orthorhombic AlLu<sub>3</sub>O<sub>6</sub> [Cmc2<sub>1</sub>, orthorhombic] by r²SCAN (remark: signs depend on the cell's orientation) => Pockels coefficient r<sub>33</sub> 1.14 pm/V, Pockels coefficient r<sub>23</sub> -0.92 pm/V, Pockels coefficient r<sub>51</sub> -0.80 pm/V, Pockels coefficient r<sub>13</sub> -0.30 pm/V, Pockels coefficient r<sub>42</sub> -0.23 pm/V
triclinic P<sub>2</sub>PtSi<sub>3</sub> [P1, triclinic] by r²SCAN (remark: signs depend on the cell's orientation) => Pockels coefficient r<sub>13</sub> -0.18 pm/V, Pockels coefficient r<sub>51</sub> -0.12 pm/V, Pockels coefficient r<sub>31</sub> 0.07 pm/V, Pockels coefficient r<sub>53</sub> -0.05 pm/V, Pockels coefficient r<sub>43</sub> 0.04 pm/V, Pockels coefficient r<sub>33</sub> 0.03 pm/V